{"compound": "TiTaSiGe", "space_group": "Pmmm", "method": "MACE-MPA-0 (machine-learned potential)", "lowest ω_opt(Γ) (< 0 if imaginary) [cm^-1]": -36.21}
{"compound": "ZrO2", "space_group": "P42/nmc", "system": "+1.5% shear strain between [001] and [100]", "method": "PET-OMat-S (machine-learned potential)", "lowest ω_opt(Γ) (< 0 if imaginary) [cm^-1]": 91.58}